{"compound": "ZrSiAs", "space_group": "P4/nmm", "method": "PBE", "net magnetic moment [μB per atom]": 0.00}
{"compound": "Ag3Mg2Y", "space_group": "P-3m1, No. 164", "method": "r2SCAN", "net magnetic moment [μB per atom]": 0.00}
{"compound": "CrCl", "space_group": "Fm-3m, No. 225", "method": "r2SCAN+U", "net magnetic moment [μB per atom]": 0.00}
{"compound": "V3NaO6", "space_group": "Cmcm, No. 63", "method": "r2SCAN+U", "remark": "the magnetic order is undecided", "net magnetic moment [μB per atom]": 0.40}
{"compound": "AuAgI2", "space_group": "P42/m, No. 84", "method": "HSE06", "net magnetic moment [μB per atom]": 0.00}
{"compound": "ZrTa6B4C5", "space_group": "R-3m", "method": "PBEsol", "net magnetic moment [μB per atom]": 0.00}
{"compound": "CsSi2O3N", "space_group": "Imma", "method": "r2SCAN+rVV10", "net magnetic moment [μB per atom]": 0.00}
{"compound": "K6Te5", "space_group": "R3m", "method": "PBE", "net magnetic moment [μB per atom]": 0.00}
{"compound": "Y6UO12", "space_group": "R-3", "method": "r2SCAN", "net magnetic moment [μB per atom]": 0.00}
{"compound": "RhCa2N2", "space_group": "I4/mmm, No. 139", "method": "r2SCAN", "net magnetic moment [μB per atom]": 0.00}
{"compound": "SnAgTe2", "space_group": "I41/amd, No. 141", "method": "PBE", "net magnetic moment [μB per atom]": 0.00}
{"compound": "CuMnP", "space_group": "Pnma, No. 62", "method": "r2SCAN+rVV10", "net magnetic moment [μB per atom]": 0.00}
{"compound": "Al2S3", "space_group": "R-3c, No. 167", "method": "r2SCAN", "net magnetic moment [μB per atom]": 0.00}
{"compound": "Tl2PoSe4", "space_group": "I-42d", "method": "r2SCAN+rVV10", "net magnetic moment [μB per atom]": 0.00}
{"compound": "RbCoPd4", "space_group": "Cmmm", "method": "r2SCAN", "net magnetic moment [μB per atom]": 0.00}
{"compound": "La4PI5", "space_group": "Pmmn", "method": "r2SCAN+rVV10", "net magnetic moment [μB per atom]": 0.00}
{"compound": "ZnTi2O", "space_group": "P63/mmc, No. 194", "method": "PBE", "net magnetic moment [μB per atom]": 0.00}
{"compound": "AgPbF8", "space_group": "P21/c", "method": "PBE", "net magnetic moment [μB per atom]": 0.02}
{"compound": "Cu2Rh5Li7B4", "space_group": "Cmmm, No. 65", "method": "r2SCAN", "net magnetic moment [μB per atom]": 0.00}
{"compound": "RuNbO4", "space_group": "I41md", "method": "r2SCAN", "net magnetic moment [μB per atom]": 0.17}
{"compound": "Fe2ZnO2F4", "space_group": "C2/m, No. 12", "method": "r2SCAN+rVV10", "net magnetic moment [μB per atom]": 0.56}
{"compound": "RbTeBr5", "space_group": "C2, No. 5", "method": "r2SCAN+rVV10", "net magnetic moment [μB per atom]": 0.00}
{"compound": "Ba2YPaO6", "space_group": "Fm-3m", "method": "HSE06", "net magnetic moment [μB per atom]": 0.00}
{"compound": "InLu3N4", "space_group": "Pm-3m, No. 221", "method": "r2SCAN", "net magnetic moment [μB per atom]": 0.00}